Calculated properties

Q: What does DFT (r2SCAN) give for B on the Be site complexed with F on the O site (B_Be–F_O) in wurtzite BeO (C1 geometry, q = 0)?
A: The smallest bond length r(B–O) at the defect centre is 1.463 Å, the interatomic distance d_F–Be from the defect F, averaged over 3 adjacent Be atoms is 1.697 Å and the net spin magnetic moment is 0 Bohr magnetons.